When In on Zr's site in HfZrO4 (Cmmm) is calculated with DFT-r2SCAN, the d_NN(In–O) at q = +1 is 2.08 Å and the off-center distance of the In dopant, charge state +1 is 0.19 Å.